Calculated properties

According to r²SCAN, an Y dopant on an Al site neighboring an O dopant on a N site (Y_Al–O_N) in wurtzite AlN (charge +1, atom: N with 3 Al at 1.87 to 1.88 Å and 1 Y at 2.19 Å, 2.2 Å from the defect) has a Bader charge of N (ground state) of -2.28 e and a change in the Bader charge of N (from the perfect crystal) of 0.12 e.

According to r2SCAN on r2SCAN+rVV10 geometries, an N atom (in N2, which has no bond to the surface; bonded to N; one of 2 alike) of reacted N2O (split into N2 (with no bond to the surface) and O (on Si)) on clean p(2×2)-reconstructed Si0.5Ge0.5(100) surface with asymmetric dimers (coverage 0.82 per nm²) (remark: one random arrangement of the alloy; other products may be lower) has a Bader charge of N (ground state) of -0.05 e.

At the r2SCAN on r2SCAN+rVV10 geometries level, an N atom (in NH2; bonded to 2 H, and to 2 Pd of the surface) of the adsorbed product of the step NH3 → NH2* + H* (NH3 dissociates at a bond to H) on clean (111) surface of palladium (coverage 0.95 per nm²) (remark: the product may have lower forms) shows a Bader charge of N (ground state) of -1.06 e, a Bader charge of N (with the core hole, counting its charge) of -1.17 e and an adsorbate's gain of Bader electrons with the core hole (which overstates the charge transfer) of 0.70.

At the r2SCAN on r2SCAN+rVV10 geometries level, an N atom (bonded to 2 C and Ga) of intact adsorbed Ga(NMe2)3 on am-InGaZnO4 with a surface OH concentration of 6.9 per nm² (coverage 0.86 per nm²) (remark: one small patch, and a learned potential made the glass; the surface is metastable, as it has a lower form; a bond of the surface opens) shows a Bader charge of N (ground state) of -1.27 e, a Bader charge of N (with the core hole, counting its charge) of -1.18 e and an adsorbate's gain of Bader electrons with the core hole (which overstates the charge transfer) of 0.16.

At the r2SCAN on r2SCAN+rVV10 geometries level, an N atom (bonded to 2 H and N, and to Zr of the surface; donating an H bond to O) of intact adsorbed N2H4 on clean monoclinic ZrO2(-111) surface (coverage 0.75 per nm²) shows a Bader charge of N (ground state) of -0.89 e, a Bader charge of N (with the core hole, counting its charge) of -0.96 e and an adsorbate's gain of Bader electrons with the core hole (which overstates the charge transfer) of 0.23.

According to r2SCAN on r2SCAN+rVV10 geometries, a surface N atom (bonded to H and Si, and to Si of the adsorbate; accepting an H bond from N, donating an H bond to N; level with the adsorbate-free surface's top heavy atom) beside the adsorbed product of the step N-SiH(NMe2)2* + H → N-SiH(NMe2)* + HNMe2 (earlier: SiH(NMe2)3 binds at N-H and loses NMe2 as HNMe2) on β-Si3N4(0001) surface with 6.0 NH2 and 6.0 NH groups per nm² (coverage 0.67 per nm²) (remark: the product may have lower forms) has a Bader charge of N (ground state) of -2.02 e and a Bader charge of N (with the core hole, counting its charge) of -1.62 e.

According to r2SCAN on r2SCAN+rVV10 geometries, an N atom (in Cl3H2NTa; bonded to 2 H and Ta; accepting an H bond from N) of the adsorbed product of the step N-TaCl4* + NH2 → N-TaCl3(NH2)* + Cl (earlier: TaCl5 binds at N-H and loses Cl as HCl) on θ-TaN(0001), with a full layer of NH in the places of the next N (coverage 1.12 per nm²) (remark: an idealized termination; the product may have lower forms) has a Bader charge of N (ground state) of -1.33 e, a Bader charge of N (with the core hole, counting its charge) of -1.24 e and an adsorbate's gain of Bader electrons with the core hole (which overstates the charge transfer) of 0.69.

According to r2SCAN on r2SCAN+rVV10 geometries, an N atom (bonded to 2 C and Si, and to Hf of the surface; one of 2 alike) of intact adsorbed SiMe2(NMe2)2 on amorphous HfO2 bearing 6.7 fluorine atoms per square nanometer (coverage 0.84 per nm²) (remark: one small patch, and a learned potential made the glass; the surface is metastable, as it has a lower form) has a Bader charge of N (ground state) of -1.49 e, a Bader charge of N (with the core hole, counting its charge) of -1.30 e, an adsorbate's gain of Bader electrons with the core hole (which overstates the charge transfer) of 0.14 and a range of the initial-state N 1s shifts over the like atoms (highest less lowest) of 0.08 eV.

According to r2SCAN on r2SCAN+rVV10 geometries, a surface N atom (bonded to H, and to C of the adsorbate; 2.0 Å above the adsorbate-free surface's top heavy atom) beside reacted CO (turned into CH2NO (with NH2 from the slab, on Si)) on α-cristobalite SiO2(101) slab carrying 4.9 NH2 per nm² of surface (coverage 0.61 per nm²) (remark: one of several forms of this termination; the surface is metastable, as it has a lower form; other products may be lower) has a Bader charge of N (ground state) of -1.27 e.

At the r²SCAN level, a vacancy on the N sublattice neighboring a C dopant on a N site (V_N–C_N) in sinoite (Si2N2O) (charge +2) shows a Bader charge of N (one atom 4.2 Å from the defect's centre) of -2.29 e and a Bader charge of N (one atom 5.7 Å from the defect's centre) of -2.31 e.

At the r2SCAN on r2SCAN+rVV10 geometries level, an N atom (bonded to 2 C and Hf) of intact adsorbed Hf(NMe2)4 on clean (010) surface of β-Ga2O3 (coverage 0.73 per nm²) (remark: the surface is metastable, as it has a lower form; partly dissociated, with a bond stretched by over 18%; a bond of the surface opens) shows a Bader charge of N (ground state) of -1.27 e, a Bader charge of N (with the core hole, counting its charge) of -1.21 e and an adsorbate's gain of Bader electrons with the core hole (which overstates the charge transfer) of 0.25.

At the r2SCAN on r2SCAN+rVV10 geometries level, a surface N atom (bonded to 5 Ti, and to C of the adsorbate; level with the adsorbate-free surface's top heavy atom) beside intact adsorbed COS on clean (100)-oriented TiN surface (coverage 0.86 per nm²) shows a Bader charge of N (ground state) of -1.65 e and a Bader charge of N (with the core hole, counting its charge) of -1.42 e.

According to r2SCAN on r2SCAN+rVV10 geometries, an N atom (in C6H18HfN3; bonded to 2 C and Hf; one of 3 alike) of the adsorbed product of the step N-H* + Hf(NMe2)4 → N-Hf(NMe2)3* + HNMe2 on GaN(10-10) fully covered with Ga-NH2 and N-H groups (one NH2 per top Ga, one H per top N) (coverage 1.01 per nm²) (remark: the product may have lower forms) has a Bader charge of N (ground state) of -1.30 e, a Bader charge of N (with the core hole, counting its charge) of -1.20 e, an adsorbate's gain of Bader electrons with the core hole (which overstates the charge transfer) of 0.16 and a range of the initial-state N 1s shifts over the like atoms (highest less lowest) of 0.31 eV.